First-principles data

CaZn2Sb2 (space group P-3m1) by DFT (PBE) => formation enthalpy -0.45 eV per atom
TiRuAgAl (space group F4̄3m) by DFT (PBEsol) (remark: doubtful: it includes the strain energy of another functional's geometry) => formation enthalpy -0.32 eV per atom